DFT results

compound; space group; method; result
cubic Ba2MgTaO6; Fm-3m; r2SCAN; "magnetisation 0.085 T; spin polarisation at Fermi level -99 %"
MnCrTiO6; P42nm; r2SCAN+U; magnetisation 0.66 T